Relaxed structures from a DFT study of interstitial Li at the Ga core of the perfect 60° dislocation in GaP (F-43m)

They can include metastable forms and reference structures, such as a clean host or a free molecule. Learned potentials proposed many of the starting structures, and made any amorphous part.

The defect in the dipole's cell (Ga288LiP288, charge -1), relaxed in r2SCAN:
577
Lattice="18.2202 -18.9769 -0.8794 21.7806 18.9769 0.4988 0 0 15.4207" pbc="T T T"
P 23.801 -0.413 -0.216
P 22.108 -3.567 0.003
Ga 17.615 -2.766 -0.014
Ga 24.32 -2.746 0.013
P 20.06 -6.724 0.144
Ga 22.277 -5.932 0.125
P 15.466 -3.606 0.068
P 19.856 -16.205 0.186
Ga 15.496 -15.422 0.237
Ga 22.143 -15.409 0.187
P 22.298 -13.035 0.215
Ga 17.859 -12.251 0.241
Ga 24.571 -12.273 0.234
P 17.9 -9.889 0.243
P 24.621 -9.875 0.213
Ga 20.115 -9.089 0.202
P 26.88 -6.639 0.191
Ga 15.631 -5.954 0.201
P 29.172 -3.271 0.168
P 15.647 -13.063 0.298
Ga 26.875 -9.062 0.253
Ga 29.131 -5.727 0.255
P 10.661 -0.657 0.264
Ga 13.52 -9.121 0.357
P 13.467 -6.792 0.359
Ga 11.185 -2.927 0.383
Ga 31.659 -2.606 0.437
P 11.326 -9.895 0.481
Ga 9.105 -6.13 0.587
P 38.908 -0.418 0.623
P 32.338 -0.321 0.593
Ga 34.598 0.404 0.621
P 6.882 -6.779 0.695
P 9.096 -3.841 0.705
Ga 4.984 -2.746 0.84
P 35.065 2.746 0.794
Ga 33.108 6.768 0.92
P 5.524 -0.426 1.032
Ga 7.871 0.3 1.042
Ga 1.183 0.425 1.003
Ga 30.869 3.808 0.971
P 30.888 6.11 1.022
P 8.489 2.634 1.106
Ga 28.663 9.883 1.13
Ga 29.049 0.878 1.232
Ga 10.91 3.321 1.232
P 10.879 5.779 1.212
Ga 26.476 6.845 1.246
P 13.132 9.089 1.232
P 26.447 9.164 1.241
P 28.675 3.161 1.251
P 24.329 5.949 1.328
Ga 13.124 6.662 1.284
P 19.874 9.079 1.334
Ga 15.391 9.874 1.303
Ga 22.091 9.885 1.314
P 22.147 12.248 1.334
P 15.456 12.264 1.303
Ga 17.727 13.034 1.345
Ga 24.361 13.073 1.3
P 15.62 2.729 1.416
Ga 17.837 3.542 1.449
Ga 24.47 3.591 1.384
P 17.694 5.914 1.365
Ga 19.913 6.711 1.367
P 17.93 15.402 1.402
P 24.536 15.429 1.372
Ga 20.213 16.216 1.412
P 13.862 -0.51 1.498
P 22.31 2.756 1.475
Ga 16.01 0.37 1.597
P 20.513 -0.421 1.69
P 27.129 -0.298 1.725
Ga 22.68 0.406 1.682
P 18.751 -3.573 1.936
Ga 20.938 -2.767 1.902
P 25.569 -3.498 1.974
Ga 14.345 -2.81 1.977
Ga 27.812 -2.584 2.007
Ga 18.783 -15.404 2.12
Ga 21.189 -12.243 2.143
P 21.239 -9.872 2.131
Ga 23.479 -9.084 2.13
P 16.74 -6.744 2.129
P 23.444 -6.703 2.067
Ga 18.929 -5.933 2.064
Ga 25.678 -5.877 2.091
P 16.54 -16.231 2.151
P 18.949 -13.04 2.161
Ga 14.582 -12.25 2.238
P 27.996 -9.91 2.198
Ga 16.801 -9.097 2.176
P 30.264 -6.607 2.206
P 14.607 -9.907 2.269
Ga 12.369 -6.032 2.303
Ga 32.556 -5.878 2.339
P 12.255 -3.712 2.29
Ga 10.223 -9.159 2.431
P 32.717 -3.497 2.38
Ga 35.063 -2.749 2.448
Ga 31.166 0.661 2.45
P 10.2 -6.853 2.488
Ga 5.844 -5.965 2.647
P 35.591 -0.419 2.555
Ga 37.868 0.401 2.559
P 5.934 -3.627 2.743
Ga 8.145 -2.968 2.673
Ga 34.056 3.619 2.731
P 31.865 2.91 2.84
P 34.161 5.955 2.822
P 2.215 -0.395 2.925
P 8.765 -0.702 2.995
Ga 4.505 0.414 2.958
P 5.012 2.755 2.992
Ga 7.364 3.478 3.028
P 7.464 5.877 3.048
Ga 29.788 6.835 2.978
P 29.77 9.147 3.034
Ga 9.749 6.633 3.119
Ga 12.006 9.935 3.138
P 12.171 2.613 3.198
Ga 27.616 3.83 3.174
P 14.302 5.889 3.235
P 27.575 6.135 3.17
P 16.52 9.077 3.239
P 23.182 9.094 3.237
Ga 25.371 9.93 3.184
P 25.409 12.268 3.217
Ga 12.62 0.242 3.316
P 25.555 2.823 3.34
Ga 14.407 3.497 3.304
P 21.034 5.923 3.303
Ga 16.543 6.695 3.279
Ga 23.228 6.736 3.257
Ga 18.761 9.866 3.261
P 18.827 12.237 3.271
Ga 21.068 13.042 3.271
P 21.268 15.406 3.33
Ga 23.513 16.243 3.315
P 18.999 2.749 3.403
Ga 21.188 3.561 3.385
P 17.186 -0.426 3.574
P 23.841 -0.396 3.649
Ga 19.36 0.394 3.578
Ga 25.981 0.495 3.58
Ga 17.614 -2.767 3.842
P 15.465 -3.607 3.923
P 22.117 -3.559 3.857
Ga 24.331 -2.737 3.856
P 19.854 -16.205 4.04
Ga 22.142 -15.408 4.042
P 20.063 -6.72 3.999
P 26.877 -6.64 4.04
Ga 22.28 -5.926 3.979
P 29.158 -3.278 4.006
Ga 15.486 -15.423 4.086
P 22.297 -13.035 4.07
Ga 17.857 -12.251 4.095
Ga 24.57 -12.273 4.089
P 17.901 -9.888 4.098
P 24.62 -9.876 4.067
Ga 20.116 -9.087 4.056
Ga 26.874 -9.063 4.105
Ga 15.63 -5.955 4.057
Ga 29.128 -5.734 4.098
P 10.662 -0.658 4.12
P 15.642 -13.062 4.151
Ga 13.519 -9.124 4.211
P 13.466 -6.795 4.214
Ga 11.185 -2.928 4.239
P 11.324 -9.902 4.335
Ga 31.612 -2.602 4.285
Ga 9.105 -6.131 4.443
P 32.169 -0.27 4.402
P 38.906 -0.42 4.474
Ga 34.502 0.423 4.455
P 6.883 -6.782 4.551
P 9.096 -3.842 4.561
P 35.044 2.753 4.639
Ga 4.987 -2.747 4.696
Ga 30.899 3.795 4.797
Ga 33.109 6.76 4.77
P 5.527 -0.427 4.886
Ga 7.873 0.3 4.897
Ga 1.181 0.426 4.856
P 30.887 6.096 4.876
P 8.49 2.634 4.961
P 28.728 3.045 5.045
Ga 28.665 9.88 4.986
Ga 10.91 3.321 5.087
P 10.879 5.778 5.067
Ga 13.124 6.662 5.138
Ga 26.481 6.842 5.108
P 13.131 9.089 5.085
P 26.45 9.161 5.104
P 17.694 5.912 5.221
P 24.329 5.958 5.191
Ga 19.912 6.71 5.225
P 19.875 9.077 5.19
Ga 15.388 9.877 5.155
Ga 22.091 9.883 5.172
P 22.149 12.246 5.191
P 15.453 12.269 5.15
Ga 17.724 13.036 5.198
Ga 24.362 13.072 5.161
P 17.923 15.403 5.248
P 24.539 15.427 5.228
P 15.62 2.729 5.273
P 22.306 2.757 5.335
Ga 17.838 3.541 5.306
Ga 24.456 3.605 5.254
Ga 20.208 16.215 5.263
P 13.861 -0.511 5.355
P 20.519 -0.419 5.545
Ga 16.009 0.37 5.455
Ga 22.687 0.409 5.532
P 27.146 -0.333 5.56
P 18.754 -3.571 5.791
P 25.57 -3.504 5.827
Ga 14.344 -2.811 5.832
Ga 20.941 -2.766 5.756
Ga 29.052 0.883 5.774
P 23.445 -6.703 5.922
Ga 18.931 -5.931 5.919
Ga 25.681 -5.886 5.943
Ga 27.826 -2.64 5.866
P 16.531 -16.23 6.001
Ga 18.779 -15.404 5.972
P 18.947 -13.04 6.015
Ga 21.188 -12.243 5.997
P 21.239 -9.871 5.986
Ga 16.802 -9.095 6.031
Ga 23.48 -9.084 5.984
P 16.741 -6.742 5.985
Ga 14.588 -12.245 6.093
P 14.608 -9.904 6.125
P 27.996 -9.91 6.051
P 30.264 -6.607 6.054
P 12.255 -3.715 6.145
Ga 12.368 -6.035 6.158
Ga 32.555 -5.876 6.185
P 32.714 -3.487 6.217
Ga 10.223 -9.164 6.286
P 10.199 -6.857 6.344
Ga 35.062 -2.746 6.294
P 35.556 -0.409 6.375
Ga 37.852 0.404 6.395
Ga 31.351 0.68 6.433
Ga 5.844 -5.968 6.504
Ga 8.145 -2.97 6.529
P 5.933 -3.63 6.599
Ga 34.086 3.635 6.59
P 31.887 2.952 6.706
P 34.166 5.966 6.68
P 2.22 -0.393 6.774
Ga 4.509 0.416 6.81
P 5.013 2.756 6.846
Ga 29.8 6.825 6.834
P 8.764 -0.703 6.851
Ga 7.364 3.479 6.882
P 7.465 5.877 6.903
P 29.77 9.137 6.89
Ga 27.654 3.77 7.001
P 27.599 6.083 7.009
Ga 9.749 6.633 6.973
Ga 12.007 9.934 6.991
Ga 25.374 9.92 7.047
P 12.169 2.612 7.053
P 14.3 5.888 7.089
Ga 16.541 6.693 7.132
Ga 23.228 6.737 7.121
P 16.52 9.074 7.089
P 23.182 9.094 7.097
Ga 18.759 9.865 7.114
P 18.828 12.235 7.121
P 25.41 12.261 7.076
Ga 21.068 13.042 7.124
Ga 12.617 0.24 7.172
P 25.571 2.811 7.189
Ga 14.405 3.496 7.159
Ga 21.189 3.56 7.248
P 21.035 5.922 7.161
P 21.27 15.405 7.178
Ga 23.514 16.246 7.166
P 19 2.749 7.261
P 17.191 -0.425 7.43
Ga 19.367 0.395 7.435
Ga 25.983 0.486 7.447
P 23.849 -0.408 7.5
P 22.118 -3.561 7.713
Ga 17.615 -2.767 7.697
Ga 24.334 -2.75 7.713
Ga 22.282 -5.928 7.834
P 15.467 -3.607 7.779
P 19.854 -16.203 7.891
Ga 15.496 -15.418 7.945
Ga 22.142 -15.408 7.895
P 22.297 -13.034 7.924
Ga 24.57 -12.273 7.943
P 24.62 -9.876 7.922
Ga 20.118 -9.086 7.912
P 20.064 -6.72 7.855
P 26.878 -6.643 7.896
Ga 15.631 -5.955 7.912
P 29.166 -3.291 7.871
P 15.644 -13.059 8.008
Ga 17.859 -12.249 7.951
P 17.902 -9.887 7.954
Ga 26.875 -9.067 7.96
Ga 29.132 -5.75 7.952
P 10.661 -0.661 7.976
Ga 13.519 -9.124 8.068
P 13.466 -6.795 8.07
Ga 11.184 -2.931 8.094
Ga 31.625 -2.637 8.14
P 11.324 -9.901 8.192
Ga 9.104 -6.136 8.298
P 38.91 -0.418 8.306
P 32.267 -0.317 8.318
Ga 34.579 0.425 8.328
P 6.882 -6.79 8.406
P 9.095 -3.846 8.416
Ga 4.985 -2.745 8.55
P 35.053 2.761 8.504
Ga 33.112 6.761 8.632
P 5.526 -0.426 8.741
Ga 1.185 0.428 8.701
Ga 30.908 3.8 8.678
P 30.89 6.099 8.742
Ga 7.872 0.3 8.752
P 8.489 2.634 8.816
Ga 28.665 9.871 8.842
P 28.747 3.025 8.925
Ga 10.909 3.321 8.942
P 10.878 5.778 8.922
P 13.131 9.088 8.939
P 24.337 5.945 9.045
Ga 13.123 6.662 8.993
Ga 26.504 6.79 8.964
P 19.871 9.078 9.044
P 26.46 9.122 8.954
Ga 15.39 9.871 9.004
Ga 22.087 9.885 9.027
P 22.146 12.248 9.045
P 15.457 12.26 8.992
Ga 17.728 13.033 9.047
Ga 24.359 13.078 9.011
P 15.618 2.728 9.127
Ga 24.48 3.593 9.122
P 17.691 5.913 9.075
Ga 19.909 6.711 9.079
P 17.933 15.402 9.088
P 24.536 15.432 9.081
Ga 20.217 16.216 9.111
P 13.859 -0.512 9.208
P 22.322 2.753 9.19
Ga 17.835 3.542 9.161
Ga 16.007 0.369 9.308
P 20.532 -0.418 9.4
P 27.17 -0.331 9.427
Ga 22.707 0.405 9.397
P 18.755 -3.571 9.646
Ga 20.943 -2.766 9.613
P 25.567 -3.506 9.687
Ga 14.343 -2.812 9.687
Ga 27.819 -2.648 9.719
Ga 29.093 0.871 9.651
Ga 18.788 -15.401 9.828
P 21.241 -9.87 9.842
Ga 23.482 -9.084 9.84
P 16.741 -6.742 9.84
P 23.447 -6.703 9.778
Ga 18.931 -5.931 9.774
Ga 25.684 -5.888 9.8
P 16.545 -16.227 9.857
P 18.951 -13.038 9.871
Ga 21.191 -12.241 9.853
P 27.995 -9.911 9.907
Ga 16.802 -9.095 9.887
P 30.269 -6.611 9.911
Ga 14.588 -12.246 9.952
P 14.608 -9.904 9.981
Ga 12.367 -6.036 10.014
Ga 32.569 -5.91 10.034
P 12.254 -3.716 10
P 32.755 -3.533 10.045
Ga 10.221 -9.167 10.145
Ga 35.097 -2.758 10.144
P 10.198 -6.86 10.2
P 35.629 -0.424 10.225
Ga 37.901 0.405 10.245
Ga 31.444 0.69 10.287
Ga 5.843 -5.966 10.355
Ga 8.144 -2.969 10.383
P 5.932 -3.628 10.453
Ga 34.087 3.636 10.459
P 34.165 5.966 10.542
P 2.215 -0.391 10.627
P 31.883 2.961 10.593
P 8.763 -0.702 10.705
Ga 4.505 0.416 10.664
P 5.012 2.756 10.7
Ga 7.364 3.478 10.737
Ga 29.796 6.818 10.704
P 29.769 9.132 10.748
P 7.464 5.877 10.758
Ga 9.749 6.631 10.829
Ga 12.007 9.927 10.848
P 12.169 2.613 10.908
P 14.3 5.889 10.945
P 27.61 6.037 10.877
P 16.518 9.077 10.945
P 23.182 9.091 10.946
Ga 25.371 9.925 10.881
P 25.408 12.264 10.92
Ga 12.617 0.241 11.027
Ga 14.405 3.497 11.014
Ga 27.691 3.707 10.956
P 21.034 5.921 11.011
Ga 16.54 6.694 10.988
Ga 23.228 6.733 10.972
Ga 18.759 9.866 10.969
P 18.826 12.238 10.976
Ga 21.067 13.045 10.979
P 21.268 15.408 11.033
Ga 23.513 16.248 11.022
P 19 2.749 11.111
P 25.583 2.791 11.057
Ga 21.191 3.559 11.099
P 17.187 -0.427 11.279
Ga 19.361 0.394 11.283
P 23.87 -0.408 11.364
Ga 26.023 0.467 11.355
P 15.465 -3.608 11.633
P 22.118 -3.562 11.569
Ga 17.614 -2.768 11.551
Ga 24.334 -2.749 11.579
P 19.858 -16.203 11.748
P 20.064 -6.72 11.709
Ga 22.281 -5.929 11.691
P 29.175 -3.269 11.733
Ga 15.506 -15.417 11.802
Ga 22.145 -15.407 11.751
P 22.299 -13.034 11.78
Ga 24.572 -12.272 11.799
Ga 17.863 -12.248 11.806
P 17.903 -9.887 11.809
P 24.622 -9.874 11.778
Ga 20.118 -9.086 11.767
Ga 26.878 -9.065 11.817
P 26.881 -6.636 11.756
Ga 15.629 -5.956 11.767
Ga 29.145 -5.765 11.817
P 10.66 -0.659 11.831
P 15.649 -13.058 11.864
Ga 13.515 -9.128 11.924
P 13.464 -6.798 11.925
Ga 11.184 -2.928 11.949
P 11.32 -9.909 12.049
Ga 31.755 -2.702 11.989
Li 29.722 -0.624 12.06
P 32.391 -0.383 12.118
Ga 9.104 -6.132 12.153
P 38.92 -0.418 12.173
Ga 34.675 0.423 12.173
P 6.881 -6.782 12.258
P 9.095 -3.843 12.271
Ga 4.984 -2.745 12.405
P 35.066 2.764 12.363
Ga 33.1 6.75 12.496
P 5.522 -0.425 12.596
Ga 7.87 0.3 12.607
Ga 1.19 0.428 12.562
Ga 30.851 3.767 12.582
P 30.879 6.076 12.606
P 8.488 2.634 12.671
Ga 28.663 9.88 12.694
Ga 10.909 3.321 12.797
P 10.878 5.778 12.778
Ga 13.123 6.661 12.85
Ga 26.484 6.829 12.788
P 13.131 9.088 12.798
P 26.45 9.151 12.79
P 28.733 2.919 12.895
P 17.692 5.914 12.93
P 24.333 5.942 12.893
Ga 19.911 6.711 12.933
P 19.873 9.079 12.899
Ga 15.391 9.87 12.865
Ga 22.089 9.886 12.879
P 22.146 12.249 12.899
P 15.457 12.26 12.858
Ga 17.729 13.031 12.906
Ga 24.36 13.074 12.864
P 24.535 15.43 12.936
P 15.62 2.729 12.981
P 22.315 2.754 13.04
Ga 17.837 3.542 13.014
Ga 24.478 3.584 12.982
P 17.935 15.399 12.954
Ga 20.219 16.217 12.971
P 13.861 -0.51 13.063
P 20.514 -0.422 13.244
Ga 16.01 0.37 13.162
Ga 22.683 0.404 13.239
P 27.216 -0.334 13.318
P 18.752 -3.573 13.5
P 25.556 -3.516 13.548
Ga 14.345 -2.81 13.542
Ga 20.939 -2.768 13.467
P 23.442 -6.708 13.634
Ga 18.929 -5.933 13.629
Ga 27.801 -2.648 13.612
P 16.546 -16.229 13.717
Ga 18.788 -15.403 13.685
P 18.951 -13.039 13.727
Ga 21.191 -12.243 13.709
P 21.239 -9.873 13.697
Ga 16.801 -9.097 13.741
Ga 23.479 -9.087 13.696
P 16.74 -6.744 13.695
Ga 25.677 -5.892 13.664
Ga 14.586 -12.249 13.807
P 14.608 -9.907 13.836
P 27.996 -9.909 13.765
P 30.269 -6.605 13.781
Ga 12.369 -6.032 13.869
Ga 32.569 -5.901 13.904
P 12.255 -3.712 13.855
Ga 10.222 -9.158 13.998
P 32.754 -3.523 13.959
Ga 35.096 -2.756 14.011
P 10.2 -6.852 14.053
P 35.629 -0.426 14.108
Ga 37.897 0.402 14.112
Ga 31.44 0.587 14.06
Ga 29.064 0.855 14.125
Ga 5.843 -5.965 14.211
Ga 8.144 -2.969 14.238
P 5.932 -3.627 14.308
Ga 34.072 3.623 14.321
P 31.889 2.901 14.436
P 34.167 5.957 14.396
P 2.214 -0.393 14.489
Ga 4.504 0.416 14.523
Ga 29.783 6.84 14.549
P 8.763 -0.701 14.56
P 5.012 2.756 14.557
Ga 7.364 3.479 14.593
P 7.465 5.878 14.614
P 29.77 9.151 14.599
Ga 27.64 3.852 14.735
P 27.568 6.149 14.715
Ga 9.749 6.632 14.685
Ga 12.007 9.932 14.705
Ga 25.373 9.922 14.738
P 12.17 2.613 14.763
P 14.301 5.889 14.8
Ga 16.542 6.695 14.844
Ga 23.23 6.736 14.821
P 16.519 9.077 14.804
P 23.182 9.093 14.8
Ga 18.76 9.867 14.826
P 18.826 12.238 14.835
P 25.409 12.263 14.776
Ga 21.067 13.044 14.836
Ga 12.619 0.242 14.881
P 25.588 2.787 14.903
Ga 14.407 3.497 14.869
P 21.036 5.922 14.866
P 21.266 15.408 14.894
Ga 23.513 16.246 14.879
P 18.999 2.75 14.966
Ga 21.189 3.558 14.951
P 17.189 -0.425 15.136
Ga 19.365 0.394 15.139
Ga 25.955 0.423 15.173
